Computed values

Al5Sb3Te3 (space group Pmm2) | r2SCAN | a-axis length: 4.301 Å | b-axis length: 12.90 Å | unit cell dimension c: 6.162 Å
Co3Ni3Cu (space group P63/m) | PBEsol | polycrystalline transverse sound velocity: 3.120 km/s | θ_D from elastic constants: 474.6 K
Tl2MnGeCl6 (space group R-3) | PBEsol (remark: not the ground state) | maximum spin magnetic moment on a single atom: 4.346 Bohr magnetons
CaCu4Si3 (space group P4/mmm), Bi incorporated on the Si sublattice (5-fold site), 1 in 12 | r²SCAN+SOC (remark: doubtful: it includes the strain energy of another functional's geometry) | substitutional energy: 0.7 eV
TaNbSn2S4Se4 (space group P-1) | r²SCAN+SOC (remark: doubtful: it includes the strain energy of another functional's geometry) | E_f: -0.7 eV/atom
MgCN2 (space group P63/mmc), In substituting for Mg, 1 in 18 | PBEsol (remark: doubtful) | substitutional energy: 4.0 eV
ordered AlP0.2As0.2Sb0.6 (010) surface (space group Imm2), 4.2 Å film | HSE12 | electron affinity χ: 3.5 eV
CaPd3V4O12 (space group Im-3), Mo incorporated on the vanadium sublattice, 1 in 8 | r2SCAN | substitutional energy: 1.5 eV
ScAuSn (10-10) surface (space group P6_3mc), 15.7 Å film | HSEsol (remark: doubtful: it includes the strain energy of another functional's geometry) | surface energy per unit area: 1.6 J m⁻²
rhombohedral Ba2BiTaO6, W incorporated on the Ta sublattice, 1 in 4 | rSCAN | total spin moment m_s of the cell: 1 Bohr magnetons | maximum spin magnetic moment on a single atom: 0.699 Bohr magnetons
K2MgZrSe3S (space group Pm) | PBEsol | E_f: -1.4 eV/atom
Y2CN2O2 (space group P6_3/mmc), Al incorporated on the C sublattice, 1 in 6 | r2SCAN | a-axis length: 3.709 Å | unit cell dimension c: 16.78 Å | average nearest-neighbor distance at the 2-coordinate dopant site: 1.695 Å | per-atom volume change ΔV/V_0: 2.617 %